Computed values

| crystal | symmetry | functional | remark | result |
|---|---|---|---|---|
| AlGaNP | P3m1, trigonal | DFT (PBEsol) | without LO-TO splitting | maximum zone-center phonon frequency (no LO-TO splitting) 543 cm⁻¹ |
| Si5C4Ge | Imm2, orthorhombic | DFT (r2SCAN) | - | volume 11.9 Å³/atom |